First-principles data

adsorbed BF + adsorbed H → adsorbed HF + adsorbed B over Mo(111) | harmonic transition-state theory on optB88-vdW//rev-vdW-DF2 (remark: the same calculation in rev-vdW-DF2 missed its lab check on barriers; only an estimate, as no saddle converged) | log10 k_fwd (s⁻¹ per site, unit coverages) at 200 °C: -5.4 | log10 k_fwd (s⁻¹ per site, unit coverages) at 300 °C: -2.3 | log10 k_fwd (s⁻¹ per site, unit coverages) at 400 °C: -0.1 | log10 of the reverse reaction rate per site in s⁻¹ at unit coverages and 300 °C: 10.4